Computed values

SevenNet-l3i5 (machine-learned potential) predicts that a neutral Ga antisite on the Hf site (Ga_Hf) in HfMn₄Ga [No. 216] (24-atom cell, chemical potentials of the pure elements) has a ΔEf of 1.7 eV.

MS-B86bl predicts that a neutral vacant Ge site (Va_Ge) in GaGeSb [No. 164] (24-atom cell, chemical potentials of the pure elements) (remark: doubtful: it includes the strain energy of another functional's geometry) has a ΔEf of 1.7 eV.

WC predicts that a neutral Pd antisite on the Ni site (Pd_Ni) in PdNi₃GeSi₃ [No. 146] (32-atom cell, chemical potentials of the pure elements) (remark: doubtful: it includes the strain energy of another functional's geometry) has a ΔEf of 0.2 eV.

BEEF-vdW predicts that a neutral vacant Ta site (Va_Ta) (site 1 of 3) in Ta₃W₃Mo [No. 8] (28-atom cell, chemical potentials of the pure elements) (remark: doubtful: it includes the strain energy of another functional's geometry) has a ΔEf of 3.5 eV.

HSE06 hybrid DFT gives a neutral Nb vacancy in NbWMoCo5 [Amm2] (32-atom cell, from the pure elements) (remark: doubtful: it includes the strain energy of another functional's geometry) a ΔEf of 1.0 eV.

rev-vdW-DF2 gives a neutral vacant Hf site (Va_Hf) (site 5 of 5) in HfSSe [No. 156] (45-atom cell, chemical potentials of the pure elements) a ΔEf of 7.3 eV.

SevenNet-l3i5 (machine-learned potential) predicts that a neutral B interstitial (Bᵢ) in Hf₅Te₈ [No. 12] (26-atom simulation cell, Hf-rich chemical potentials) has a ΔEf of 1.1 eV.

PET-OMat-S (machine-learned potential) predicts that a neutral Sb antisite on the Ni site (Sb_Ni) in Ni₃Sb [No. 223] (32-atom simulation cell, Ni-rich chemical potentials) has a ΔEf of 1.8 eV.